TaWMo (Fmm2, #42) was studied in RPBE, where its DOS near E_F (about ±0.2 eV) equals 0.490 states/eV per atom and its mean Fermi velocity ⟨v_F⟩ equals 7.418 10⁵ m/s.

La2NiS4(1 0 0) surface (I4/mmm, #139) (4.7 Å thick film) was studied in PW91, where its DOS near E_F (about ±0.2 eV) equals 0.723 states/eV per atom, its spin polarisation near the Fermi level equals -29.12 % and its highest spin magnetic moment among all atomic sites equals 0.673 μ_B.

FeB-type TiB(0 0 1) surface (4.5 Å thick film) was studied in GGA-PBE, where its DOS near E_F (about ±0.2 eV) equals 0.994 states/eV per atom.

TaB (Fm-3m) was studied in PBE+SOC, where its DOS near E_F (about ±0.2 eV) equals 0.196 states/eV per atom and its mean Fermi velocity ⟨v_F⟩ equals 5.179 10⁵ m/s.

Ta2WRu (P4/mmm, #123) was studied in WC, where its DOS near E_F (about ±0.2 eV) equals 0.430 states/eV per atom and its mean Fermi velocity ⟨v_F⟩ equals 3.841 10⁵ m/s.

A (11-20) film of SrAlGe (about 11 Å thick (on the ordered crystal's own axes)) was studied in r²SCAN, where its DOS near E_F (about ±0.2 eV) equals 0.394 states/eV per atom.

Within GGA-PBEsol, TaMn2(10-10) surface (P63/mmc, #194) (12.3 Å thick film) (remark: doubtful) is found to have a DOS near E_F (about ±0.2 eV) of 1.462 states/eV per atom.

ordered ZrSi0.5Ge0.5(0 1 0) surface (P21/m, #11) (5.8 Å thick film) was studied in LDA, where its DOS near E_F (about ±0.2 eV) equals 0.427 states/eV per atom.